Computed values

PBEsol predicts that tetragonal Cu1 Zr4 in No. 139 has a theoretical VBM–CBM gap of 0.00 eV. optB88-vdW gives rhombohedral As3 In5 P2 in No. 160 (remark: doubtful: it includes the strain energy of another functional's geometry) a ΔH$_f$ of -0.20 eV/atom.